Formula & Symmetry & Method & Result \\
\hline
Sc2AgSn & No. 225 & DFT (PBEsol) & single-crystal elastic constant C44 56.96 GPa; Poisson's ratio (Hill) 0.342 \\
CsRbNa2Ti2O6 & No. 38 & DFT (r2SCAN) & maximum first-shell bond length around cesium 3.696 Å \\